amorphous gallium-zinc oxide (5:1 Ga:Zn), Ga atom (bonded to 4 O; 3.69 Å from the defect) at an O vacancy (charge +2; the missing O was bonded to 3 Ga; nearest metals Ga at 1.8 Å, Ga at 2.0 Å, Ga at 2.4 Å, Ga at 3.2 Å and Ga at 3.2 Å) | HSE06 on r2SCAN geometries (remark: such values missed their lab check; a learned potential made the glass) | ⁷¹Ga NMR quadrupolar coupling parameter C_Q: 18.9 MHz